Calculated properties

The point defect In$_{Ti}$ (site 2 of 3) in TiSiC$_2$ (space group P3m1) (1 of 9 replaced) was studied in PW91 (remark: doubtful), where its net spin moment of the cell equals 0.369 μB and its largest spin moment on one atom equals 0.033 μB.
Within GGA-PBEsol, the point defect v$_{Ge}^{0}$ (6-fold site) in Ge$_3$Si$_3$N$_8$ (space group R$\bar{3}$m) (28 atoms per supercell) (remark: doubtful) is found to have a net spin moment of the cell of 4 μB.
Within GGA-PBEsol, W substituting for Nb in YNbO4 (space group P2/c) (1 in 4) is found to have a net spin moment of the cell of 1 μB and a largest spin moment on one atom of 0.587 μB.
N substituting for C in 3C-SiC (space group F-43m) (1 in 16) was studied in PBE0 (remark: doubtful), where its net spin moment of the cell equals 0.250 μB and its largest spin moment on one atom equals 0.007 μB.
Within BLYP, the point defect C$_{N}$ (site 2 of 4) in tin(IV) nitride (space group P31c) (1 of 16 replaced) (remark: doubtful) is found to have a net spin moment of the cell of 0.998 μB and a largest spin moment on one atom of 0.382 μB.
The point defect Zr$_{Y}$ in YLiSe$_2$ (space group R$\bar{3}$m) (25% Zr doping) was studied in HSE03 (remark: doubtful), where its net spin moment of the cell equals 0.250 μB and its largest spin moment on one atom equals 0.147 μB.
The point defect Nb$_{Sn}$ in ilmenite-type manganese metastannate (space group R$\bar{3}$) (1 of 8 replaced) was studied in r²SCAN+rVV10 (remark: doubtful), where its net spin moment of the cell equals 0.926 μB.
The point defect v$_{Al}^{0}$ in scandium aluminate (space group R3c) (40 atoms per supercell) was studied in GGA-PBE, where its net spin moment of the cell equals 2.998 μB and its largest spin moment on one atom equals 0.383 μB.
Within GGA-PBEsol, the point defect Si$_{Al}$ (site 1 of 5) in Al$_5$As$_4$Sb (space group R3m) (1 of 20 replaced) (remark: doubtful: the moment doesn't fit the electron count, so bands are partly filled on this k-mesh) is found to have a net spin moment of the cell of 0.541 μB and a largest spin moment on one atom of 0.054 μB.
Within GGA-PBE, the point defect La$_{Ca}$ (6-fold site) in Ca$_3$AsSb (space group Pmm2) ((001) biaxial strain ε$_∥$ = -1% (ordered-cell indexing), 5.56% La) (remark: doubtful) is found to have a net spin moment of the cell of 0.335 μB and a largest spin moment on one atom of 0.032 μB.
Within GGA-PBEsol, the point defect Sb$_{Ti}$ in MgB$_2$TiO$_6$ (space group R$\bar{3}$) (1 of 4 replaced) is found to have a net spin moment of the cell of 1 μB and a largest spin moment on one atom of 0.300 μB.
Within PBE+U, the point defect N$_{O}$ (site 4 of 4) in BST50 (space group Cm) (16.7% N doping) is found to have a net spin moment of the cell of 1 μB and a largest spin moment on one atom of 0.382 μB.
Within GGA-PBEsol, a neutral Li vacancy in Li4PH (space group C2/c) (24-atom cell) (remark: doubtful) is found to have a net spin moment of the cell of 0.500 μB and a largest spin moment on one atom of 0.081 μB.
The point defect N$_{O}$ in cubic zirconium oxysulfide (12.5% N doping) was studied in LDA (remark: doubtful), where its net spin moment of the cell equals 0.403 μB and its largest spin moment on one atom equals 0.098 μB.
A neutral Al vacancy (next to 4 As) in Al3Ga2P3As2 (space group Cm) (30-atom cell) was studied in PW91 (remark: doubtful), where its net spin moment of the cell equals 0.000 μB and its largest spin moment on one atom equals 0.000 μB.
The point defect v$_{Mg}^{0}$ (site 1 of 3) in ZnMg$_2$O$_3$ (space group P$\bar{3}$m1) (48 atoms per supercell) was studied in r²SCAN+D3(BJ) (remark: doubtful: the moment doesn't fit the electron count, so bands are partly filled on this k-mesh), where its net spin moment of the cell equals 1.888 μB and its largest spin moment on one atom equals 0.229 μB.